LaYTi2O6 (space group P4/mmm) / PET-OMat-S (machine-learned potential) (remark: without LO-TO splitting) / highest Γ-point phonon frequency: 679 1/cm
rhombohedral PbSi₄C₅ (space group R3m, no. 160), -3.6% isotropic strain within the (0001) plane / GGA-PBE / strain-induced change in total energy: 47.99 meV/atom / average in-plane stress (σxx + σyy)/2 (tensile > 0): -19.18 GPa
trigonal AlGaInP₃ (space group P3m1, no. 156) / DFT-LDA / directional harmonic mean hole mass ⟨1/mh*⟩⁻¹: 0.241 m₀
WVO4 (space group I-4m2), started as F222 / PBE+U / magnetic moment per atom: 0.4 μ_B/atom